Calculations on Hf$_{0.5}$Zr$_{0.5}$O$_{2}$:Mn (Pca2₁, 3.12% cation-site substitution, 1.56% of O sites vacant for charge balance) (no applied stress, one quasirandom Zr$_{16}$Hf$_{15}$MnO$_{63}$ supercell, lowest-energy route found for polarity inversion of 32 f.u., path unconstrained) with r²SCAN+rVV10 yield a volume per cation site (TS) of 33.47 Å^3 and a calculated E$_{g}$ (at the transition state) of 2.50 eV. With r²SCAN+rVV10, we obtain for cerium-doped HfO$_{2}$ in the polar Pca2_1 phase, Ce on 6.25% of cation sites ((111) film, -1% epitaxial strain, one Hf$_{30}$Ce$_{2}$O$_{64}$ SQS supercell) a cell volume normalized per cation site of 33.25 Å^3, an average anion off-centring along the polar direction, relative to the fluorite sites of 0.284 Å and a mean of the two in-plane normal stresses (positive in tension) of -3.8 GPa. With r²SCAN+rVV10, we obtain for zinc-blende-type AlN alloyed with Yb at a cation fraction of 8.33% (cell and ions relaxed to zero stress, single Al$_{44}$Yb$_{4}$N$_{48}$ SQS cell) a cell volume normalized per cation site of 21.73 Å^3. Calculations on wurtzite Ga$_{0.75}$Sc$_{0.25}$N with 8.33% Y on the cation sublattice (no applied stress, one quasirandom Ga$_{32}$Sc$_{12}$Y$_{4}$N$_{48}$ supercell, lowest-energy route found for polarity inversion of 48 f.u., path unconstrained) with r²SCAN+rVV10 yield a volume per cation site (TS) of 25.31 Å^3, a (c/a)_TS of 1.553 and a calculated E$_{g}$ (at the transition state) of 2.37 eV. With r²SCAN+rVV10, we obtain for polar orthorhombic ZrO$_{2}$ (space group Pca2₁) (-1% biaxially strained (111) film, homogeneous polarization reversal along the T-phase path) a volume per cation site (TS) of 33.73 Å^3 and a calculated E$_{g}$ (at the transition state) of 4.72 eV. With r²SCAN+rVV10, we obtain for wurtzite GaN co-doped with Zn (12.5% of cation sites) and Ti (12.5% of cation sites) (no applied stress, one quasirandom Ga$_{36}$Zn$_{6}$Ti$_{6}$N$_{48}$ supercell, lowest-energy route found for polarity inversion of 48 f.u., path unconstrained) a volume per cation site (TS) of 23.50 Å^3, a (c/a)_TS of 1.626 and a calculated E$_{g}$ (at the transition state) of 1.58 eV. With r²SCAN+rVV10, we obtain for HfO$_{2}$:Mg (Pca2₁, 3.12% cation-site substitution, 1.56% of O sites vacant for charge balance) (ε = 0% (biaxial), (001) film, Hf$_{31}$MgO$_{63}$ SQS supercell, uniform P reversal, spacer and polar layers trading places) a volume per cation site (TS) of 33.39 Å^3 and a calculated E$_{g}$ (at the transition state) of 4.00 eV. Calculations on wurtzite Al0.83Sc0.17N with La on 8.33% of the cation sites (stress-free, one quasi-random Al36Sc8La4N48 cell) with r²SCAN+rVV10 yield a cell volume normalized per cation site of 23.37 Å^3, a lattice parameter ratio c/a of 1.563 and a mean wurtzite internal parameter u of 0.3894. With r²SCAN+rVV10, we obtain for tetragonal (P42/nmc) ZrO2 with Y on 6.25% of the cation sites and compensating vacancies on 1.56% of the O sites (clamped to the polar phase's (111) plane at -1% biaxial strain, in its own lowest orientation, one quasi-random Zr30Y2O63 cell) a cell volume normalized per cation site of 33.54 Å^3 and a mean of the two in-plane normal stresses (positive in tension) of -1.6 GPa. With r²SCAN+rVV10, we obtain for ZrO$_{2}$:Al,Gd (antipolar Pbca, Al = 3.12% of cations, Gd = 3.12% of cations, compensating V_O = 1.56% of O sites) (cell and ions relaxed to zero stress, single Zr$_{30}$AlGdO$_{63}$ SQS cell) a cell volume normalized per cation site of 33.72 Å^3. Calculations on Al-substituted m-phase Hf$_{0.5}$Zr$_{0.5}$O$_{2}$ (P21/c) with an Al cation fraction of 12.5% and a compensating O-vacancy fraction of 3.12% (lattice-matched to the polar phase's (001) plane under 0% biaxial strain, own minimum-energy orientation, cation disorder from a single Hf$_{14}$Zr$_{14}$Al$_{4}$O$_{62}$ SQS) with r²SCAN+rVV10 yield a cell volume normalized per cation site of 33.70 Å^3 and a mean of the two in-plane normal stresses (positive in tension) of 0.5 GPa. With r²SCAN+rVV10, we obtain for Hf$_{0.5}$Zr$_{0.5}$O$_{2}$:Sc (Pca2₁, 6.25% cation-site substitution, 1.56% of O sites vacant for charge balance) (ε = 0% (biaxial), (001) film, Hf$_{15}$Zr$_{15}$Sc$_{2}$O$_{63}$ SQS supercell, uniform P reversal, spacer and polar layers trading places) a volume per cation site (TS) of 33.53 Å^3 and a calculated E$_{g}$ (at the transition state) of 4.30 eV. With r²SCAN+rVV10, we obtain for Sr-doped antipolar orthorhombic Pbca ZrO$_{2}$ with 3.12% Sr on the cation sites and 1.56% charge-compensating O vacancies on the O sites (cell and ions relaxed to zero stress, single Zr$_{31}$SrO$_{63}$ SQS cell) a cell volume normalized per cation site of 33.94 Å^3. Calculations on wurtzite Ga$_{0.75}$Sc$_{0.25}$N with 12.5% Y on the cation sublattice (zero stress, single Ga$_{30}$Sc$_{12}$Y$_{6}$N$_{48}$ SQS, homogeneous polarization switching via the nonpolar h-BN-like phase) with r²SCAN+rVV10 yield a volume per cation site (TS) of 24.55 Å^3, a (c/a)_TS of 1.324 and a calculated E$_{g}$ (at the transition state) of 1.80 eV. Calculations on polar orthorhombic (Pca21) HfO2 with Lu on 12.5% of the cation sites and Ta on 12.5% of the cation sites (stress-free, one quasi-random Hf24Lu4Ta4O64 cell, lowest unconstrained path found for polarization reversal in 32 formula units) with r²SCAN+rVV10 yield a volume per cation site (TS) of 33.02 Å^3 and a calculated E$_{g}$ (at the transition state) of 3.99 eV. With r²SCAN+rVV10, we obtain for tetragonal (P42/nmc) ZrO2 with Sr on 3.12% of the cation sites and compensating vacancies on 1.56% of the O sites (clamped to the polar phase's (001) plane at +1% biaxial strain, in its own lowest orientation, one quasi-random Zr31SrO63 cell) (remark: the tetragonal cell is distorted, and is tetragonal only on average) a cell volume normalized per cation site of 34.68 Å^3 and a mean of the two in-plane normal stresses (positive in tension) of 3.5 GPa. Calculations on Hf$_{0.5}$Zr$_{0.5}$O$_{2}$:Al (Pca2₁, 6.25% cation-site substitution, 1.56% of O sites vacant for charge balance) (stress-free, one Hf$_{15}$Zr$_{15}$Al$_{2}$O$_{63}$ SQS, homogeneous ferroelectric reversal along the tetragonal-mediated path) with r²SCAN+rVV10 (remark: the tetragonal structure is distorted) yield a volume per cation site (TS) of 33.45 Å^3 and a calculated E$_{g}$ (at the transition state) of 4.05 eV. Calculations on Pca2_1 Hf$_{0.5}$Zr$_{0.5}$O$_{2}$:Ge with 3.12% Ge on the cation sublattice and 3.12% uncompensated O vacancies on the O sublattice (zero stress, single Zr$_{16}$Hf$_{15}$GeO$_{62}$ SQS, homogeneous polarization switching via Pbcm, O ions crossing the cation planes) with r²SCAN+rVV10 yield a volume per cation site (TS) of 32.62 Å^3 and a calculated E$_{g}$ (at the transition state) of 2.54 eV. With r²SCAN+rVV10, we obtain for zinc blende Ga0.75Sc0.25N with La on 2.08% of the cation sites (stress-free, one quasi-random Ga35Sc12LaN48 cell) a cell volume normalized per cation site of 24.42 Å^3. Calculations on cerium-doped ZrO$_{2}$ in the polar Pca2_1 phase, Ce on 6.25% of cation sites (no applied stress, one quasirandom Zr$_{30}$Ce$_{2}$O$_{64}$ supercell, lowest-energy route found for polarity inversion of 32 f.u., path unconstrained) with r²SCAN+rVV10 yield a volume per cation site (TS) of 34.40 Å^3 and a calculated E$_{g}$ (at the transition state) of 2.57 eV. Calculations on polar orthorhombic (Pca21) Hf0.5Zr0.5O2 with Ge on 6.25% of the cation sites ((001) film at -3% biaxial strain, one quasi-random Hf15Zr15Ge2O64 cell, uniform polarization reversal with the polar and spacer layers swapping roles) with r²SCAN+rVV10 yield a volume per cation site (TS) of 32.01 Å^3 and a calculated E$_{g}$ (at the transition state) of 4.27 eV. With r²SCAN+rVV10, we obtain for layered hexagonal (held flat) Al0.75Sc0.25N with Lu on 4.17% of the cation sites (stress-free, one quasi-random Al34Sc12Lu2N48 cell) a cell volume normalized per cation site of 21.70 Å^3 and a lattice parameter ratio c/a of 1.257. With r²SCAN+rVV10, we obtain for wurtzite GaN with 33.3% Sb on the cation sublattice (cell and ions relaxed to zero stress, single Ga$_{32}$Sb$_{16}$N$_{48}$ SQS cell) a cell volume normalized per cation site of 26.22 Å^3, a lattice parameter ratio c/a of 1.697 and a mean wurtzite internal parameter u of 0.3691. With r²SCAN+rVV10, we obtain for wurtzite GaN with Sb on 25% of the cation sites (stress-free, one quasi-random Ga36Sb12N48 cell) a cell volume normalized per cation site of 25.15 Å^3, a lattice parameter ratio c/a of 1.600 and a mean wurtzite internal parameter u of 0.3783.